Simulation summary

Crystal, Symmetry, System, Functional, Remark, Surface energy [J/m2], lab value
tetragonal CuScSi₂As₄(112) surface, #82, -, DFT (r2SCAN), may be polar, 0.76, -
MoOs4B5, P-6m2, (20-23) surface, DFT (r2SCAN), -, 3.27, -
rhombohedral PtO₂ (platinum dioxide), #166, (0001) facet, r²SCAN+D4, -, 0.19, -
orthorhombic InCd₂AsS₂(100) surface, #36, -, DFT (r2SCAN), -, 0.36, -
Na4Sn2Sb2IBr, R3m, (11-20) surface, r²SCAN+rVV10, -, 0.52, -
trigonal SnO (tin monoxide), #159, (112̄2) facet, r²SCAN+rVV10, -, 0.54, -
monoclinic Sn₃PbO₈(111) surface, #3, -, r²SCAN+rVV10, may be polar, 1.55, -
tetragonal NbKO₂F(103) surface, #123, -, DFT (r2SCAN), -, 0.72, -
moissanite-6H (silicon carbide), -, (202̄3) facet, DFT (r2SCAN), may be polar, 3.57, SiC (phase not stated): mean surface energy = 2.8 J/m² (ceramic)
trigonal ZnCuS₂(0001) surface, #156, -, DFT (r2SCAN), -, 0.55, -
orthorhombic AgInS₂ (silver indium sulfide), #33, (110) facet, DFT (r2SCAN), may be polar, 0.46, -
orthorhombic magnesium silicon nitride(210) surface, #33, -, r²SCAN+rVV10, -, 2.44, -
K3Pb5ThF17, P1, (310) surface, DFT (r2SCAN), -, 0.37, -
tetragonal Tc₅Si₃(321) surface, #140, -, DFT (PBEsol), -, 2.58, -
tetragonal Cd₄SiAs₄(101) surface, #141, -, r²SCAN+rVV10, -, 0.43, -
orthorhombic GaInAu₂Te₄(110) surface, #49, -, DFT (r2SCAN), -, 0.30, -
rhombohedral GaSiSe(0001) surface, #166, -, r²SCAN+rVV10, -, 0.13, -
orthorhombic SnTl₂TeS₂(101) surface, #62, -, r²SCAN+rVV10, -, 0.26, -
chalcopyrite ZnGeSb₂(103) surface, #122, -, DFT (r2SCAN), -, 0.65, -
wurtzite aluminum antimonide(213̄0) surface, -, -, r²SCAN+rVV10, -, 0.70, -
rhombohedral Ta₄In₂O₁₁(101̄4) surface, #167, -, DFT (r2SCAN), -, 0.76, -
Th2Pa2O9, P-3m1, (01-11) surface, DFT (r2SCAN), -, 0.89, -
hexagonal Mo₃LuLiO₈(101̄2) surface, #186, -, r²SCAN+U, may be polar, 1.53, -
alpha-Zr₅Si₄(101) surface, -, -, DFT (r2SCAN), -, 1.89, -
triclinic GaIn₁₅Zn₄O₄N₁₆(11̄0) surface, #1, -, r²SCAN+rVV10, -, 1.52, -
TaNbN2, P-6, (11-24) surface, DFT (r2SCAN), -, 2.65, -
NF3, I-43d, (100) surface, r²SCAN+rVV10, -, 0.09, -
K2NaAgAl4S8, P-1, (01-1) surface, r²SCAN+rVV10, perhaps lowered by a distortion, 0.46, -
Lu2O3, Pbcn, (111) surface, DFT (r2SCAN), -, 1.58, -
hexagonal SnGaNaP₂(0001) surface, #186, -, DFT (r2SCAN), -, 0.55, -
chalcopyrite SnMgP₂(001) surface, -, -, DFT (r2SCAN), -, 0.86, -
Ag2Hg2InAsSe6, Cm, (111) surface, r²SCAN+rVV10, -, 0.34, -